PdAu₃ (I4/mmm), -1.5% uniaxial deformation along [001]
functional: PET-OMat-S (machine-learned potential)
strain energy per atom: 0.365 meV/atom
uniaxial stress σ (positive in tension): -0.446 GPa